DFT results

Compound	System	Functional	Remark	Result
Pd(111) with one Pd atom 4.5 Å below the surface replaced by Ni	-	r²SCAN+rVV10 on rescaled rev-vdW-DF2 geometries	the same calculation in rev-vdW-DF2 missed its lab check on pure metals; magnetic, but relaxed without spin	Ni-for-Pd replacement energy (reference states: ferromagnetic solid for Ni, elemental solid for Pd) 0.26 eV
one Ti atom filling a single Si vacancy in the uppermost plane of the Ni/Si-terminated NiSi (111) facet	b < a < c setting	BEEF-vdW on rescaled rev-vdW-DF2 geometries	the same calculation in rev-vdW-DF2 missed its lab check on pure metals	energy to replace one silicon atom with titanium using the elemental solids as reservoirs 0.12 eV; impurity segregation energy, E(this site) − E(same site type 4.9 Å deep) -0.35 eV
P substituting for one Mo atom at a depth of 1.1 Å in Si-terminated tetragonal MoSi₂(112)	off-site relaxation of P	BEEF-vdW on rescaled rev-vdW-DF2 geometries	the same calculation in rev-vdW-DF2 missed its lab check on pure metals	substitution energy E_sub with PH₃ gas minus 3/2 H₂ as the P reservoir and solid Mo as the Mo reservoir 2.22 eV; impurity segregation energy, E(this site) − E(same site type 5.0 Å deep) -2.24 eV
Zr in place of one Al atom in the top plane of the Al/Sc-terminated Al3Sc(111) surface	-	RPBE on rescaled rev-vdW-DF2 geometries	the same calculation in rev-vdW-DF2 missed its lab check on pure metals	energy to replace one aluminum atom with zirconium using the elemental solids as reservoirs 0.77 eV; impurity segregation energy, E(this site) − E(same site type 4.9 Å deep) -0.26 eV